We ran r²SCAN+rVV10 on Sn2HfLa2Pb6Te13(30-1) surface (No. 2) and found that its surface energy is 0.4 J/m². When SnTiNi2(001) surface (No. 123) (nonmagnetic calculation) is calculated with DFT-r2SCAN, the surface energy is 1.3 J/m². We ran DFT-r2SCAN on RhLiSiO4(210) surface (No. 62) and found that its surface energy is 1.5 J/m². We ran DFT-r2SCAN on Mg3GeN(110) surface (No. 221) and found that its surface energy is 1.2 J/m². When BaSiO3(001) surface (No. 62) is calculated with DFT-r2SCAN, the surface energy is 0.7 J/m². When the (10-14) surface of AlCr2VO6 (R3) is calculated with DFT-r2SCAN, the surface energy is 1.8 J/m². When TaZnBa2O6(210) surface (No. 225) is calculated with DFT-r2SCAN, the surface energy is 0.9 J/m². We ran DFT-r2SCAN on the (102) surface of CaSc7V7O28(SO4) (I222) and found that its surface energy is 1.3 J/m². When ZrHf2Sc6(106) surface (No. 38) is calculated with DFT-PBEsol, the surface energy is 1.5 J/m². When Zn24S23(31-2) surface (No. 8) is calculated with DFT-r2SCAN, the surface energy is 0.6 J/m². When ReHf(310) surface (No. 221) is calculated with DFT-r2SCAN, the surface energy is 2.9 J/m². When NaSbSe2(001) surface (No. 14) is calculated with r²SCAN+rVV10, the surface energy is 0.3 J/m². We ran DFT-r2SCAN on the (210) surface of GaAlO3 (P21/c) and found that its surface energy is 1.6 J/m². We ran DFT-r2SCAN on Al3Na4HSi3O12(110) surface (No. 218) (remark: may be polar) and found that its surface energy is 1.2 J/m². We ran r²SCAN+U+rVV10 on Mn6BiPbCaNaO16(100) surface (No. 6) and found that its surface energy is 0.5 J/m². We ran DFT-r2SCAN on C15 W2Zr(211) surface and found that its surface energy is 3.3 J/m². When VS(21-30) surface (No. 194) is calculated with DFT-r2SCAN, the surface energy is 1.4 J/m². When Al8SrNa7O15N(11-1) surface (No. 1) is calculated with DFT-r2SCAN (remark: perhaps lowered by a distortion), the surface energy is 1.5 J/m². We ran r²SCAN+rVV10 on InPb5Cs6Br18(100) surface (No. 2) (remark: perhaps lowered by a distortion) and found that its surface energy is 0.3 J/m². When K2NiF4-type Ca2GeO4(112) surface (No. 139) is calculated with r²SCAN+rVV10, the surface energy is 1.4 J/m². We ran DFT-r2SCAN on Th3P4(100) surface (No. 220) (remark: may be polar) and found that its surface energy is 1.3 J/m². When the (0001) surface of Li5Mo7Si4N18 (P3m1) is calculated with DFT-PBEsol, the surface energy is 0.0 J/m². We ran DFT-r2SCAN on OsRuP(001) surface (No. 62) and found that its surface energy is 1.9 J/m². When Fe3MnSi4(3-1-21) surface (No. 146) is calculated with DFT-r2SCAN, the surface energy is 2.0 J/m².